Computed values

Task: estimate the PBEsol result for W on Si's site paired with one Si vacancy in WSi2 (space group I4/mmm) (remark: the same calculation in r2SCAN missed its lab check on diffusion in compounds; may not be converged with the cell's size).
Answer: sum of defect formation energy and basal-plane migration barrier, stoichiometric crystal at 300 °C 6.35 eV